First-principles data

Task: estimate the PBE result for the (0001) surface of Fe2PtNi9 (space group P-3m1) (12.4 Å film).
Answer: net magnetic moment μ 1.00 μB/atom